- Si4C in I-4m2, Sb substituting for Si (site 5 of 5), 12.5% Sb: LDA density of states within about 0.4 eV of the Fermi level 0.213 states/eV per atom
- hcp Ni (0001) surface in P63/mmc, 14.3 Å thin film: PBE density of states within about 0.2 eV of the Fermi level 2.084 states/eV per atom, spin polarisation near the Fermi level -83.29 %, largest spin moment on one atom 0.648 μB
- Au5Sb in R32, silicon on the antimony site, 1 out of 4: PBEsol lattice constant a 5.122 Å, lattice constant c 14.08 Å, mean distance from the doped site to its 12 nearest neighbours 2.889 Å, change in volume per atom -0.982 %
- BiSbTe3 in Cm, atomically thin sheet, 1-layer: PBE+D3 electron affinity 4.2 eV
- Th4O4Se3S in I4mm: r2SCAN+D3(BJ) mean electronic relative permittivity 7.304, long-wavelength refractive index (mean over directions) 2.703
- epsilon-Ag3Sn in Pmmn, (100) surface, 9.6 Å film: PBEsol mean distance to the nearest neighbour 2.900 Å, distance between the film's outermost nuclei 7.288 Å, shortest distance between two atoms 2.881 Å
- WSe2, niobium on the tungsten site in a sheet, x_Nb = 25%: LDA theoretical widest gap near the Fermi level 1.585 eV, theoretical gap between filled and empty levels 0.000 eV
- Sc2Ni2Sn in P4/mbm: PBEsol density of states within about 0.2 eV of the Fermi level 0.658 states/eV per atom
- WMoSSe3 in P3m1, neutral S-on-Mo antisite, 24-atom cell, from the pure elements: PBE+D3(BJ) formation energy 5.6 eV
- MoSi2-type Hf2Cu in I4/mmm, (110) surface, 11.0 Å film: LDA mean distance to the nearest neighbour 2.687 Å, distance between the film's outermost nuclei 8.647 Å, shortest distance between two atoms 2.659 Å
- GaSb, (100)-oriented slab, about 11 Å thick, with arsenic in place of the outermost antimony: LDA density of states within about 0.2 eV of the Fermi level 0.437 states/eV per atom
- ordered HfSe0.25S0.75Te, atomically thin sheet: WC (remark: doubtful) work function 4.8 eV
- cubic BAs in F-43m: r2SCAN+rVV10 theoretical widest gap near the Fermi level 1.341 eV, theoretical gap between filled and empty levels 1.341 eV; vs measured: band gap 1.81 eV (cubic)
- ordered Mg0.5Zn0.5O in P3m1, neutral zinc vacancy (site 2 of 2), 32-atom supercell, referenced to the pure elements: SevenNet-l3i5 (machine-learned potential) formation energy 5.5 eV
- spinel MgIn2O4 in Fd-3m: HSE06 theoretical widest gap near the Fermi level 3.559 eV, theoretical gap between filled and empty levels 3.559 eV
- GeSiCSn in Pm, neutral silicon interstitial, 24-atom supercell, referenced to the pure elements: vdW-DF-cx (remark: doubtful: it includes the strain energy of another functional's geometry) formation energy 4.1 eV